a dielectric-dependent hybrid + SOC gives BiScO3/SrTiO3 on NdScO3(001) (remark: this method failed a lab check: barrier for electrons) a conduction-band offset (SrTiO₃ minus BiScO₃) of -0.634 eV.
r2SCAN+rVV10 predicts that hexagonal LaCu₂ (101̄0)/orthorhombic Zn₂SnO₄ (010) [spinel (110)] has a shortest interfacial contact distance of 2.22 Å and an interface dipole of -1.31 eV.
r2SCAN gives Gd₃Si₅ on top of AlGaSb₂ (001) an energy per unit interface area of 0.37 J/m².
r2SCAN+rVV10 with HSE06 band edges gives the rhombohedral Al₄C₃ (0001)/cubic BeS (111)B heterointerface a valence-band offset (Al₄C₃ minus BeS) of 1.77 eV and a conduction-band offset (Al₄C₃ minus BeS) of -0.17 eV.